Relaxed structures from a DFT study of interstitial O near the interface of HfO2/SiO2 on Si(110)

They can include metastable forms and reference structures, such as a clean host or a free molecule. Learned potentials proposed many of the starting structures, and made any amorphous part.

A periodic cell (H4Hf34O131Si122), relaxed in HSE06:
291
Lattice="10.8885 0 0 0 11.549 0 -0.6497 0.8591 35.8661" pbc="T T T"
Si 2.401 5.856 0.202
Si 8.028 6.002 0.297
Si 1.176 7.91 0.333
Si 6.717 7.975 0.276
Si 2.559 9.854 0.259
Si 7.905 10.041 0.343
Si 6.771 3.965 0.368
Si 6.503 0.385 0.527
Si 8.113 2.049 0.529
Si 2.595 2.137 0.479
Si 1.25 0.22 0.575
Si 1.114 3.94 0.558
Si 3.931 5.964 2.1
Si 5.311 7.907 2.196
Si 3.894 9.798 2.236
Si 5.357 4.068 2.286
Si 9.344 5.98 2.287
Si 10.723 7.92 2.294
Si 9.333 9.858 2.273
Si 5.185 0.206 2.406
Si 9.446 2.095 2.43
Si 3.937 2.179 2.388
Si 10.779 0.168 2.464
Si 10.698 4.054 2.46
Si 2.594 5.987 4.124
Si 6.644 0.184 4.246
Si 6.666 4.071 4.235
Si 8.012 5.995 4.218
Si 1.193 7.893 4.216
Si 6.623 7.892 4.17
Si 2.573 9.793 4.208
Si 7.998 9.809 4.214
Si 1.254 0.184 4.319
Si 7.989 2.117 4.264
Si 2.546 2.158 4.275
Si 1.211 4.088 4.316
Si 5.282 0.198 6.149
Si 5.289 4.062 6.138
Si 3.918 5.978 6.099
Si 9.363 5.988 6.144
Si 5.284 7.89 6.103
Si 3.94 9.812 6.133
Si 9.362 9.81 6.146
Si 10.723 0.192 6.168
Si 3.938 2.136 6.16
Si 9.37 2.128 6.183
Si 10.725 4.067 6.225
Si 10.743 7.894 6.154
Si 1.23 0.193 8.033
Si 7.99 5.984 8.044
Si 6.612 7.889 8.033
Si 6.634 0.203 8.065
Si 2.576 2.13 8.074
Si 8.002 2.13 8.108
Si 1.213 4.049 8.142
Si 6.64 4.051 8.063
Si 2.581 5.963 8.068
Si 1.232 7.902 8.064
Si 2.586 9.821 8.068
Si 7.977 9.808 8.063
Si 9.417 5.997 9.904
Si 10.7 11.728 9.868
Si 3.894 2.136 10.022
Si 9.407 2.122 10.014
Si 5.308 4.027 10.003
Si 3.916 5.93 10.03
Si -0.135 7.918 9.969
Si 5.246 7.885 9.953
Si 3.91 9.826 10.032
Si 9.354 9.815 9.972
Si 5.268 11.752 9.975
Si -0.161 4.072 10.068
Si 2.366 2.169 11.846
Si 6.857 4.019 11.798
Si 8.086 5.996 11.79
Si 6.702 7.877 11.777
Si 1.122 11.732 11.753
Si 6.67 11.767 11.846
Si 1.244 7.868 11.878
Si 8.033 9.82 11.93
Si 8.108 2.053 11.976
Si 2.543 5.938 11.982
Si 2.521 9.844 11.969
Si 1.027 4.069 12.123
Si 5.373 4.102 13.52
Si 5.155 0.438 13.595
Si 3.837 2.345 13.587
Si 5.381 8.005 13.675
Si 4.1 9.925 13.741
Si -0.138 11.705 13.697
Si 4.07 6.005 13.788
Si 9.277 5.989 13.792
Si -0.081 7.775 13.782
Si 9.485 9.68 13.831
Si 9.218 1.891 14.107
Si 10.436 3.986 14.138
O 1.223 11.85 14.67
H 5.876 0.701 14.842
H 8.287 6.201 14.884
O 6.347 8.324 14.963
O 3.292 2.784 15.113
O 5.631 3.96 15.188
O 0.818 7.784 15.191
O 3.507 5.476 15.277
O 8.741 9.327 15.267
O 8.248 1.471 15.401
O 3.857 9.719 15.368
O 0.233 4.224 15.646
Si 4.107 4.034 15.83
Si 7.267 9.228 15.926
O 6.844 10.789 16.093
Si 1.238 11.52 16.238
O 0.42 10.134 16.372
Si 7.615 0.576 16.621
Si 0.917 8.608 16.567
Si 3.435 9.906 16.892
O 2.678 11.339 16.932
O 0.484 1.128 17.01
Si -0.155 4.492 17.18
O 2.416 8.668 17.172
O 9.379 5.377 17.335
O 4.041 3.923 17.418
O 7.183 8.508 17.353
O 6.534 1.405 17.522
O 8.777 11.63 17.639
O -0.043 8.021 17.696
O 10.396 3.154 18.014
O 1.026 5.245 17.991
O 4.511 9.92 18.1
Si 0.458 1.922 18.389
O 7.039 5.891 18.633
Si 8.628 5.759 18.69
O 1.915 2.311 18.992
Si 6.512 1.797 19.101
O 8.971 7.332 19.145
Hf 6.845 7.943 19.178
Si 10.472 7.997 19.244
O 7.3 3.163 19.329
Hf 3.638 3.719 19.329
Hf 9.113 11.12 19.494
O -0.123 1.012 19.633
Si 1.221 5.526 19.595
O 5.002 2.057 19.733
O 4.766 7.913 19.669
Si 4.223 9.489 19.658
O 2.806 5.561 19.82
O 7.711 9.616 19.907
O 7.258 0.613 19.972
O 0.559 6.962 19.998
O 10.369 9.434 19.978
O 8.982 4.99 20.068
O 2.731 9.793 20.133
O 0.552 4.349 20.469
O 5.002 4.795 20.482
Hf 6.978 4.557 20.698
O 5.238 10.132 20.734
O 6.69 6.73 21.005
Hf 1.596 1.464 21.054
O 2.985 2.949 21.112
Hf 4.479 6.646 21.418
O 9.032 11.281 21.531
Hf 6.91 10.775 21.617
O 3.155 12.026 21.767
Hf 10.074 4.67 21.91
Hf 4.576 2.093 21.95
O 6.366 3.065 22.038
O 3.087 7.969 22.04
O 0.704 11.199 21.985
O 9.521 7.467 22.101
Hf 2.465 9.999 22.139
Hf 9.982 9.45 22.265
O 8.049 5.028 22.487
O 5.628 12.01 22.626
O 9.432 2.897 22.688
O 7.789 9.235 22.653
O 1.008 2.147 22.813
O 3.395 5.57 22.793
Hf 7.718 7.121 22.806
O 0.934 8.778 22.946
O 0.505 5.555 22.97
O 5.597 7.398 23.094
Hf 10.113 0.899 23.217
Hf 1.767 6.973 23.454
O 3.75 2.857 23.708
Hf 7.549 2.912 23.728
O 8.183 0.972 23.801
O 3.757 10.037 23.751
O 9.807 10.538 23.925
O 5.967 4.65 24.436
Hf 4.005 4.804 24.517
Hf 4.831 8.493 24.599
O 6.233 10.135 24.625
Hf 4.93 11.705 24.576
Hf 1.882 2.282 24.737
O 8.327 6.601 24.714
O 6.06 1.866 24.816
O 3.32 7.101 24.837
O 0.111 1.26 25.007
O 3.108 0.78 25.291
O 2.09 4.245 25.265
O 0.69 6.77 25.354
Hf 8.185 10.526 25.362
O 7.958 3.502 25.631
O 9.446 9.068 25.879
Hf 7.111 5.428 26.004
O 5.86 7.085 25.978
Hf 9.762 7.236 26.074
O 8.799 12.069 26.425
O 3.914 5.396 26.638
O 4.493 9.213 26.561
O 1.182 10.382 26.599
O 5.25 11.829 26.631
Hf 6.533 2.328 26.751
Hf 1.763 5.644 26.798
O 1.598 2.005 26.904
Hf -0.223 12.094 26.994
O 7.33 9.958 27.107
O 4.471 2.616 27.172
O 8.564 6.081 27.31
Hf 3.353 0.942 27.441
O 6.279 4.253 27.433
Hf 4.439 7.336 27.436
O 0.15 4.66 27.577
O 2.421 7.488 27.614
O 2.128 10.729 27.66
Hf 5.654 10.219 27.904
O -0.193 7.384 27.96
Hf 1.05 8.959 28.257
Hf 4.433 4.205 28.44
O 6.854 1.622 28.545
O -0.447 1.779 28.47
O 2.478 4.531 28.453
O -0.46 10.52 28.5
Hf 1.034 3.038 28.707
O 5.302 8.512 28.916
Hf 9.75 5.656 28.979
O 4.916 6.079 29.017
O 4.355 11.519 29.039
O 2.688 1.898 29.282
O 8.235 4.636 29.764
O 8.113 11.32 29.754
Si 9.586 10.687 29.885
Si 7.346 1.169 30.005
O 0.195 4.348 30.137
O 1.71 8.906 30.074
O 4.733 3.329 30.337
O 9.338 9.203 30.375
Hf 4.149 1.186 30.636
O 9.714 6.751 30.624
Hf 5.368 7.263 30.621
O 8.357 2.221 30.668
O -0.376 11.514 30.908
O 6.065 0.935 30.953
O 7.231 7.66 30.982
Si 8.185 3.765 31.112
Si 8.803 7.938 31.196
O 3.991 8.416 31.37
Si 2.394 8.501 31.486
O 0.457 2.344 31.663
Si 0.071 3.923 31.715
Si 5.225 4.082 31.739
O 4.879 5.631 31.705
O 6.814 3.923 31.942
O 1.82 7.059 31.946
O 9.414 4.113 32.132
Si -0.171 0.926 32.168
O 3.333 11.802 32.155
O 2 9.55 32.639
O 1.127 4.68 32.669
O 4.434 3.141 32.826
O 8.987 8.31 32.76
O 9.321 1.119 32.953
Si 1.306 6.21 33.202
Si 2.315 11.042 33.154
O 0.914 11.838 33.162
O -0.166 6.626 33.688
Si 9.586 7.676 34.094
Si 8.972 1.152 34.521
Si 4.365 3.079 34.457
O 2.284 6.414 34.499
O 2.777 10.911 34.716
O 8.155 2.494 34.936
O 2.825 3.083 34.942
O 8.429 6.888 34.9
O 8.175 11.336 34.901
O 5.046 1.71 35.006
O 5.128 4.423 34.966
O -0.626 8.832 35.005
H 5.168 8.801 34.951
O -0.513 1.245 35.271
H -0.48 4.629 35.286

A periodic cell (H4Hf34O131Si122, charge -2), relaxed in HSE06:
291
Lattice="10.8885 0 0 0 11.549 0 -0.6497 0.8591 35.8661" pbc="T T T"
Si 2.393 5.925 0.187
Si 6.76 8.032 0.245
Si 7.983 10.105 0.184
Si 8.037 6.042 0.318
Si 2.629 9.861 0.304
Si 8.226 2.057 0.423
Si 6.833 3.97 0.356
Si 1.165 7.98 0.364
Si 6.571 0.425 0.475
Si 2.574 2.179 0.516
Si 1.31 0.211 0.61
Si 1.12 4.001 0.56
Si 3.971 5.998 2.07
Si 5.368 7.939 2.184
Si 9.363 9.911 2.202
Si 5.397 4.084 2.273
Si 9.357 6.019 2.307
Si 10.735 7.961 2.321
Si 3.959 9.824 2.263
Si 5.258 0.237 2.379
Si 9.482 2.115 2.394
Si 3.97 2.195 2.392
Si 10.828 0.197 2.486
Si 10.709 4.093 2.462
Si 2.633 6.012 4.104
Si 6.679 0.212 4.241
Si 8.026 2.141 4.238
Si 6.691 4.09 4.232
Si 8.035 6.016 4.233
Si 1.229 7.92 4.22
Si 6.662 7.919 4.164
Si 2.615 9.821 4.218
Si 8.036 9.84 4.165
Si 1.289 0.207 4.341
Si 2.584 2.177 4.282
Si 1.247 4.111 4.303
Si 5.314 0.217 6.145
Si 5.318 4.079 6.137
Si 3.947 5.997 6.088
Si 9.396 6.003 6.147
Si 5.316 7.91 6.094
Si 3.972 9.83 6.142
Si 9.389 9.827 6.117
Si 10.751 0.209 6.175
Si 9.4 2.148 6.165
Si 3.967 2.153 6.167
Si 10.761 4.084 6.216
Si 10.775 7.912 6.152
Si 1.253 0.203 8.04
Si 8.02 5.994 8.044
Si 6.639 7.899 8.026
Si 8.006 9.818 8.044
Si 6.663 0.214 8.061
Si 2.601 2.139 8.077
Si 8.03 2.142 8.094
Si 1.24 4.059 8.139
Si 6.665 4.063 8.062
Si 2.608 5.975 8.06
Si 1.257 7.914 8.064
Si 2.612 9.833 8.071
Si 9.441 5.999 9.903
Si 5.27 7.889 9.943
Si -0.168 11.731 9.869
Si 3.915 2.139 10.023
Si 9.428 2.126 10.005
Si 5.331 4.03 10.001
Si 3.938 5.935 10.026
Si -0.113 7.922 9.965
Si 3.933 9.83 10.032
Si 9.373 9.819 9.963
Si 5.293 11.756 9.972
Si -0.135 4.074 10.065
Si 2.384 2.165 11.845
Si 6.877 4.015 11.795
Si 8.104 5.993 11.783
Si 6.721 7.874 11.768
Si 1.137 11.728 11.754
Si 6.686 11.763 11.847
Si 1.262 7.865 11.873
Si 8.051 9.818 11.926
Si 8.128 2.048 11.969
Si 2.563 5.936 11.98
Si 2.538 9.841 11.963
Si 1.045 4.066 12.124
Si 5.391 4.092 13.516
Si 5.168 0.423 13.598
Si 3.858 2.335 13.584
Si 5.402 7.997 13.667
Si 4.112 9.909 13.737
Si -0.121 11.69 13.698
Si 4.091 5.995 13.789
Si 9.289 5.981 13.783
Si -0.07 7.767 13.773
Si 9.493 9.669 13.838
Si 9.232 1.875 14.104
Si 10.44 3.974 14.136
O 1.246 11.823 14.657
H 5.885 0.674 14.848
H 8.3 6.197 14.874
O 6.371 8.324 14.941
O 3.311 2.779 15.1
O 5.649 3.947 15.178
O 0.829 7.773 15.172
O 3.531 5.463 15.271
O 8.755 9.298 15.266
O 8.255 1.452 15.378
O 3.861 9.674 15.352
O 0.217 4.21 15.64
Si 4.128 4.02 15.841
Si 7.28 9.205 15.947
O 6.87 10.774 16.086
Si 1.261 11.501 16.232
O 0.434 10.119 16.356
Si 7.647 0.558 16.627
Si 0.913 8.587 16.561
Si 3.445 9.861 16.884
O 2.704 11.303 16.909
O 0.528 1.128 16.985
Si -0.18 4.464 17.183
O 2.413 8.633 17.154
O 9.343 5.329 17.328
O 7.174 8.465 17.348
O 4.064 3.894 17.416
O 6.571 1.4 17.51
O 8.83 11.616 17.606
O -0.057 7.996 17.668
O 10.394 3.112 17.996
O 0.997 5.234 17.965
O 4.521 9.858 18.077
Si 0.489 1.904 18.383
O 7.023 5.89 18.62
Si 8.607 5.736 18.692
O 1.938 2.304 18.973
Si 6.542 1.788 19.101
O 8.976 7.305 19.132
Hf 6.838 7.922 19.214
Si 10.476 7.965 19.23
O 7.305 3.169 19.317
Hf 3.672 3.682 19.356
Hf 9.153 11.092 19.482
O -0.082 0.969 19.604
Si 1.217 5.483 19.578
Si 4.234 9.427 19.646
O 5.035 2.02 19.73
O 4.757 7.849 19.653
O 2.797 5.494 19.779
O 7.757 9.609 19.826
O 7.308 0.6 19.937
O 0.573 6.934 19.967
O 10.396 9.402 19.953
O 8.967 4.98 20.071
O 2.76 9.78 20.13
O 0.527 4.323 20.446
O 5.012 4.785 20.492
Hf 6.979 4.539 20.726
O 5.305 10.06 20.663
O 6.718 6.719 21.016
Hf 1.62 1.393 21.062
O 3.024 2.884 21.104
Hf 4.508 6.627 21.488
O 9.055 11.254 21.505
Hf 6.952 10.731 21.574
O 3.19 11.979 21.791
Hf 10.088 4.702 21.921
Hf 4.601 2.054 22.008
O 6.386 3.046 22.046
O 3.093 7.937 22.014
O 0.731 11.135 21.964
O 9.561 7.402 22.153
Hf 2.506 9.958 22.16
Hf 10.009 9.418 22.282
O 8.041 5.02 22.518
O 7.784 9.163 22.533
O 5.68 11.933 22.591
O 9.477 2.953 22.722
O 1 2.098 22.766
O 3.429 5.548 22.816
O 0.572 5.52 22.947
Hf 7.743 7.092 22.872
O 0.966 8.769 22.969
O 5.623 7.364 23.127
Hf 10.099 0.884 23.238
Hf 1.775 6.956 23.493
O 3.759 2.865 23.683
O 3.85 9.949 23.727
O 8.224 1.068 23.804
Hf 7.577 2.972 23.762
O 9.721 10.487 23.898
O 5.945 4.661 24.484
Hf 3.983 4.76 24.57
Hf 5.051 11.611 24.566
O 6.071 1.834 24.738
Hf 1.916 2.211 24.71
Hf 4.879 8.432 24.678
O 6.335 10.03 24.71
O 8.311 6.634 24.804
O 3.34 7.063 24.849
O 0.166 1.129 24.969
O 3.183 0.669 25.106
O 2.008 4.216 25.19
O 0.693 6.824 25.314
Hf 8.302 10.421 25.606
O 7.897 3.539 25.697
O 9.639 9.045 25.982
Hf 7.053 5.453 26.133
O 5.756 7.043 26.061
Hf 9.792 7.149 26.231
O 8.988 11.985 26.492
O 4.386 9.177 26.604
O 5.26 11.78 26.631
O 1.65 1.924 26.731
Hf 6.371 2.389 26.698
O 3.775 5.327 26.685
O 4.345 2.635 26.818
Hf 1.629 5.551 26.755
Hf -0.005 12.168 27.082
Hf 3.28 0.797 27.27
O -0.223 5.333 27.349
O 7.317 9.896 27.266
O 1.686 10.86 27.312
O 6.096 4.274 27.465
O 8.321 6.308 27.456
Hf 4.265 7.231 27.487
O 2.249 7.452 27.604
Hf 5.561 10.128 27.941
O -0.416 7.735 28.175
Hf 1.023 9.099 28.285
Hf 4.142 4.003 28.382
O 2.132 4.376 28.431
O 6.717 1.754 28.501
O -0.193 1.9 28.566
O -0.48 10.581 28.576
O 3.091 2.092 28.908
O 5.227 8.393 28.914
O 4.152 11.33 28.983
Hf 9.612 5.938 29.075
O 4.591 5.964 29.081
Hf 1.182 2.8 29.515
O 8.191 11.626 29.685
O 8.055 4.909 29.823
Si 9.536 10.804 29.945
Si 7.232 1.329 29.967
O 0.057 4.636 30.136
O 1.729 9.05 30.072
O 4.531 3.364 30.395
O 8.978 9.403 30.46
Hf 3.953 1.054 30.581
Hf 5.225 7.193 30.632
O 8.146 2.453 30.672
O 5.94 0.956 30.838
O 1.793 1.252 30.8
O 9.608 6.97 30.788
O -0.359 11.472 31.006
Si 7.969 3.985 31.125
O 7.057 7.665 31.128
Si 8.601 8.102 31.302
O 3.963 8.471 31.381
O 0.224 2.699 31.515
Si 2.374 8.62 31.493
Si -0.183 4.255 31.714
Si 5.011 4.137 31.752
O 4.602 5.673 31.798
O 1.771 7.176 31.922
Si 0.304 1.063 31.955
O 6.61 4.097 31.973
O 9.178 4.383 32.169
O 3.709 11.602 32.306
O 0.929 4.867 32.713
O 1.965 9.64 32.672
O 9.735 1.258 32.916
O 4.313 3.19 32.888
O 8.818 8.498 32.874
Si 1.255 6.38 33.198
Si 2.499 11.082 33.203
O 1.24 12.099 33.2
O -0.162 6.9 33.727
Si 9.527 7.86 34.142
Si 9.143 1.167 34.371
Si 4.337 3.135 34.488
O 2.264 6.51 34.487
O 8.177 11.413 34.705
O 2.872 10.85 34.795
O 8.331 2.52 34.871
H 5.183 8.808 34.946
O 5.022 1.766 35.035
O 2.812 3.165 35.009
O 5.133 4.463 35.004
O 8.469 6.946 34.96
O 10.186 8.989 35.11
H -0.469 4.696 35.284
O -0.526 1.043 35.397

A periodic cell (H4Hf34O131Si122, charge +1, net moment 1 μB), relaxed in HSE06:
291
Lattice="10.8885 0 0 0 11.549 0 -0.6497 0.8591 35.8661" pbc="T T T"
Si 2.398 5.852 0.189
Si 2.56 9.851 0.247
Si 8.027 5.998 0.29
Si 1.173 7.909 0.323
Si 6.713 7.971 0.266
Si 7.898 10.038 0.333
Si 6.77 3.963 0.365
Si 6.497 0.385 0.521
Si 8.111 2.045 0.523
Si 2.59 2.136 0.469
Si 1.108 3.939 0.55
Si 1.247 0.215 0.568
Si 3.926 5.962 2.092
Si 5.309 7.902 2.187
Si 3.889 9.796 2.229
Si 5.356 4.065 2.283
Si 9.341 5.981 2.284
Si 10.724 7.916 2.289
Si 9.33 9.856 2.265
Si 5.18 0.203 2.401
Si 9.445 2.092 2.425
Si 3.932 2.18 2.38
Si 10.78 0.162 2.46
Si 10.698 4.05 2.456
Si 2.594 5.983 4.117
Si 6.638 0.186 4.24
Si 6.662 4.071 4.231
Si 8.01 5.991 4.213
Si 1.189 7.892 4.211
Si 6.618 7.895 4.162
Si 2.572 9.788 4.201
Si 7.996 9.806 4.205
Si 1.25 0.184 4.316
Si 7.988 2.113 4.259
Si 2.545 2.153 4.269
Si 1.21 4.089 4.313
Si 5.281 0.195 6.147
Si 5.289 4.058 6.137
Si 3.913 5.979 6.095
Si 9.359 5.99 6.139
Si 5.283 7.884 6.097
Si 10.74 7.891 6.149
Si 3.934 9.816 6.131
Si 9.356 9.811 6.139
Si 10.721 0.188 6.163
Si 3.932 2.139 6.16
Si 9.366 2.131 6.181
Si 10.724 4.063 6.222
Si 1.221 0.199 8.033
Si 7.993 5.977 8.044
Si 6.608 7.891 8.028
Si 6.631 0.205 8.067
Si 2.571 2.128 8.073
Si 8.003 2.124 8.108
Si 1.204 4.056 8.144
Si 6.635 4.054 8.064
Si 2.578 5.962 8.064
Si 1.225 7.907 8.059
Si 2.583 9.819 8.067
Si 7.977 9.803 8.058
Si 9.412 6.004 9.909
Si 5.245 7.882 9.949
Si 10.695 11.72 9.869
Si 3.888 2.14 10.024
Si 9.397 2.128 10.024
Si 5.305 4.026 10.004
Si 3.907 5.936 10.029
Si -0.132 7.915 9.97
Si 3.904 9.83 10.033
Si 9.344 9.817 9.974
Si 5.266 11.749 9.975
Si -0.16 4.065 10.079
Si 2.359 2.162 11.839
Si 6.85 4.031 11.796
Si 8.088 5.999 11.798
Si 6.696 7.886 11.774
Si 1.111 11.732 11.756
Si 1.238 7.873 11.884
Si 8.036 9.82 11.939
Si 6.661 11.773 11.853
Si 8.102 2.053 11.987
Si 2.54 5.931 11.985
Si 2.524 9.839 11.974
Si 1.019 4.073 12.138
Si 5.368 4.097 13.52
Si 5.151 0.44 13.605
Si 3.821 2.352 13.587
Si 5.386 8.001 13.68
Si -0.138 11.711 13.705
Si 4.057 6.013 13.796
Si 9.272 5.992 13.801
Si -0.078 7.771 13.796
Si 9.486 9.684 13.846
Si 4.096 9.929 13.759
Si 9.206 1.894 14.119
Si 10.433 3.985 14.153
O 1.224 11.873 14.664
H 5.846 0.746 14.857
H 8.279 6.195 14.891
O 6.361 8.326 14.949
O 3.284 2.789 15.107
O 5.621 3.967 15.18
O 0.825 7.778 15.192
O 3.499 5.474 15.272
O 8.746 9.318 15.272
O 8.237 1.474 15.399
O 3.872 9.695 15.375
O 0.232 4.23 15.647
Si 4.099 4.035 15.84
Si 7.267 9.229 15.935
O 6.844 10.794 16.063
Si 1.245 11.526 16.234
O 0.433 10.134 16.338
Si 7.612 0.571 16.629
Si 0.918 8.61 16.57
Si 3.441 9.904 16.903
O 2.692 11.341 16.907
O 0.488 1.125 17.01
Si -0.159 4.494 17.189
O 2.416 8.67 17.174
O 9.374 5.375 17.329
O 4.037 3.92 17.418
O 7.171 8.512 17.353
O 6.528 1.398 17.522
O 8.777 11.619 17.628
O -0.053 8.036 17.69
O 10.396 3.149 18.005
O 1.024 5.253 17.985
O 4.514 9.925 18.106
Si 0.46 1.92 18.393
O 7.035 5.897 18.622
Si 8.622 5.761 18.688
O 1.916 2.31 18.99
Si 6.508 1.797 19.105
O 8.971 7.333 19.139
Hf 6.842 7.942 19.192
Si 10.468 8.001 19.244
O 7.294 3.166 19.319
Hf 3.639 3.72 19.344
Hf 9.109 11.119 19.499
O -0.125 1.009 19.63
Si 1.222 5.531 19.593
O 4.999 2.055 19.733
O 4.766 7.915 19.669
Si 4.226 9.492 19.668
O 2.805 5.562 19.813
O 7.712 9.617 19.904
O 7.259 0.614 19.97
O 0.564 6.97 19.988
O 10.369 9.438 19.974
O 8.979 4.989 20.062
O 2.734 9.801 20.136
O 0.548 4.354 20.46
O 5.003 4.797 20.483
Hf 6.978 4.555 20.7
O 5.245 10.132 20.739
O 6.695 6.731 21
Hf 1.596 1.457 21.06
O 2.985 2.948 21.113
Hf 4.482 6.649 21.428
O 9.033 11.281 21.529
Hf 6.914 10.778 21.629
O 3.156 12.026 21.774
Hf 10.075 4.669 21.91
Hf 4.575 2.094 21.961
O 6.368 3.064 22.035
O 3.088 7.971 22.039
O 0.705 11.198 21.985
O 9.525 7.467 22.096
Hf 2.468 9.998 22.146
Hf 9.986 9.451 22.268
O 8.052 5.03 22.483
O 7.792 9.233 22.649
O 5.628 12.011 22.63
O 9.433 2.898 22.687
O 1.009 2.148 22.813
O 3.397 5.57 22.791
Hf 7.724 7.121 22.808
O 0.936 8.777 22.949
O 0.508 5.553 22.967
O 5.602 7.397 23.093
Hf 10.114 0.9 23.223
Hf 1.767 6.971 23.458
O 3.752 2.86 23.709
Hf 7.549 2.911 23.73
O 8.181 0.971 23.796
O 3.761 10.035 23.754
O 9.806 10.537 23.925
O 5.971 4.649 24.435
Hf 4.009 4.809 24.521
Hf 4.837 8.491 24.602
O 6.24 10.133 24.625
Hf 4.934 11.703 24.581
Hf 1.884 2.284 24.739
O 8.332 6.606 24.714
O 6.062 1.866 24.819
O 3.326 7.096 24.835
O 0.113 1.262 25.008
O 3.112 0.781 25.291
O 2.094 4.247 25.266
O 0.693 6.77 25.353
Hf 8.188 10.523 25.371
O 7.963 3.502 25.631
O 9.459 9.073 25.889
Hf 7.116 5.427 26.005
O 5.864 7.082 25.978
Hf 9.767 7.238 26.076
O 8.799 12.072 26.426
O 3.918 5.395 26.639
O 4.499 9.211 26.561
O 1.186 10.383 26.6
O 5.254 11.826 26.632
Hf 6.541 2.325 26.754
Hf 1.766 5.645 26.8
O 1.601 2.005 26.903
Hf -0.222 12.093 26.996
O 7.335 9.953 27.113
O 4.478 2.613 27.174
O 8.569 6.081 27.31
Hf 3.357 0.942 27.44
O 6.285 4.251 27.433
Hf 4.444 7.334 27.437
O 0.153 4.658 27.578
O 2.426 7.489 27.613
O 2.134 10.728 27.66
Hf 5.657 10.218 27.906
O -0.185 7.38 27.962
Hf 1.056 8.959 28.254
Hf 4.437 4.205 28.436
O 6.861 1.616 28.548
O -0.442 1.776 28.474
O 2.481 4.532 28.454
O -0.455 10.52 28.501
Hf 1.039 3.037 28.702
O 5.3 8.513 28.919
Hf 9.754 5.654 28.977
O 4.922 6.078 29.018
O 4.359 11.518 29.04
O 2.693 1.899 29.282
O 8.239 4.636 29.767
O 8.122 11.317 29.767
Si 9.595 10.687 29.888
Si 7.352 1.167 30.008
O 0.199 4.342 30.139
O 1.719 8.912 30.073
O 4.739 3.328 30.337
O 9.357 9.203 30.385
Hf 4.154 1.186 30.63
O 9.721 6.746 30.628
Hf 5.373 7.265 30.618
O 8.362 2.22 30.672
O -0.362 11.513 30.91
O 6.069 0.937 30.957
O 7.237 7.664 30.976
Si 8.188 3.764 31.113
Si 8.808 7.935 31.19
O 3.998 8.416 31.379
Si 2.401 8.505 31.483
O 0.465 2.344 31.68
Si 0.073 3.921 31.715
Si 5.231 4.085 31.733
O 4.886 5.632 31.709
O 6.819 3.921 31.948
O 1.821 7.064 31.946
O 9.418 4.111 32.137
Si -0.162 0.924 32.169
O 3.334 11.809 32.158
O 2.004 9.55 32.642
O 1.127 4.681 32.673
O 4.436 3.146 32.826
O 8.985 8.301 32.761
O 9.325 1.113 32.951
Si 2.318 11.044 33.148
Si 1.312 6.211 33.196
O 0.914 11.836 33.177
O -0.152 6.631 33.709
Si 9.586 7.673 34.09
Si 4.362 3.08 34.448
Si 8.965 1.148 34.511
O 2.293 6.41 34.499
O 2.783 10.91 34.716
O 8.15 2.491 34.933
O 2.823 3.083 34.941
O 8.435 6.881 34.905
H 5.158 8.794 34.946
O 8.163 11.334 34.895
O 5.039 1.711 35.009
O 5.121 4.422 34.974
O 10.248 8.834 35.013
O -0.532 1.236 35.285
H -0.495 4.62 35.287
